Simulation summary

Formula  Space group  Method  Absorption of a small sphere in water (400 to 700 nm) [μm²/μm³]  Absorption of a small sphere in water (700 to 1350 nm) [μm²/μm³]
ScZn$_2$Al  Amm2  r²SCAN  17  4.7